DFT results

Compound & Space group & Theory & Result \\
\hline
ZnAu2 & Cmcm & r2SCAN meta-GGA & interband contribution to ε2 at 3 eV 7.1; interband contribution to ε2 at 5 eV 4.6 \\
La4BaSb5 & Immm & r²SCAN+rVV10 & interband contribution to ε2 at 0.5 eV 12; interband contribution to ε2 at 0.75 eV 9.3; interband contribution to ε2 at 1 eV 9.6; interband contribution to ε2 at 1.25 eV 9.1; interband contribution to ε2 at 1.5 eV 8.2; interband contribution to ε2 at 2 eV 6.9 \\